oxygen monovacancy in the near-interface region of HfO2/SiO2 on (001) Si0.75Ge0.25 under Si-matched in-plane strain, 2.6 Å into the amorphous SiO2 from interface 1, the upper (001) face of Si0.75Ge0.25 against SiO2, total charge 0, reaction: among the atoms of Si-Si + HF, a step that breaks F-H and forms Hf-O, O-Hf, Si-H and Si-F; HSE06 (remark: one path at one site in one model; not checked against measurements); final-state energy relative to the isolated neutral site and gas-phase HF: -3.31 eV